Simulation summary

compound; space group; system; theory; remark; result
(110)-oriented Zr₆C₂N surface; P4₂/mnm, #136; 7.7 Å film; GGA-PBEsol; -; density of states within about 0.2 eV of the Fermi level 0.860 states/eV per atom
(112̄0)-oriented Ag₃Cu surface; P6̄m2, #187; 5.6 Å film; r²SCAN; -; density of states within about 0.2 eV of the Fermi level 0.362 states/eV per atom
(101̄0)-oriented RhZn₂Al₆ surface; P6̄2m, #189; 12.3 Å film; DFT-LDA; -; density of states within about 0.2 eV of the Fermi level 0.357 states/eV per atom
(100)-oriented Y₂Sc₂CSb₂ surface; I4/mmm, #139; 11.1 Å film; GGA-PBEsol; -; density of states within about 0.2 eV of the Fermi level 0.922 states/eV per atom
SrCo₂GeP; I4mm, #107; -; HLE17; -; density of states within about 0.2 eV of the Fermi level 0.660 states/eV per atom
PdCuZnAl; P4mm, #99; -; rev-vdW-DF2; -; "density of states within about 0.2 eV of the Fermi level 0.283 states/eV per atom; mean Fermi velocity 10.35 10⁵ m/s"
Pd7Cu5; -; (100) film, about 7 Å thick ({10-10} on the underlying hexagonal axes), with Li for the outermost Cu; MGGAC; -; density of states within about 0.2 eV of the Fermi level 1.150 states/eV per atom
(110)-oriented ScRh₄ surface; I4/m, #87; 8.6 Å film; HSE; -; density of states within about 0.2 eV of the Fermi level 0.759 states/eV per atom
BaAsF; Cmcm, #63; -; DFT-LDA; doubtful; density of states within about 0.2 eV of the Fermi level 0.169 states/eV per atom
(111)-oriented Zr₂Ir₆B surface; Fm3̄m, #225; 13.9 Å film; r2SCAN+SOC; -; density of states within about 0.2 eV of the Fermi level 0.437 states/eV per atom
Ga₄AlN₂P₃; R3m, #160; -; DFT-LDA; -; density of states within about 0.2 eV of the Fermi level 0.060 states/eV per atom
(100)-oriented Ag₄Al₃ surface; Immm, #71; 4.6 Å film; r2SCAN+SOC; doubtful; density of states within about 0.2 eV of the Fermi level 0.453 states/eV per atom